DFT results

* the reaction Si2H6* → 2 SiH3* on Rh(111) precovered with 2.5 Me-amd per nm², 1.57 nm² cell, Me-amd: N,N'-dimethylacetamidinate: optB88-vdW//rev-vdW-DF2 (remark: the same calculation in rev-vdW-DF2 missed its lab check on clean surfaces' barriers; the path may rise further; only an estimate, as no saddle converged; further bonds break past the saddle) apparent activation barrier, referenced to the gas-phase reactant -0.35 eV
* reaction Ru(C6H6)(chd)* → Ru(chd)* + C6H6* on Ru(10-15) precovered with 11.8 H per nm², 1.69 nm² cell, chd: 1,3-cyclohexadiene: optB88-vdW//rev-vdW-DF2 (remark: the same calculation in rev-vdW-DF2 missed its lab check on clean surfaces' barriers) apparent activation barrier, referenced to the gas-phase reactant -2.05 eV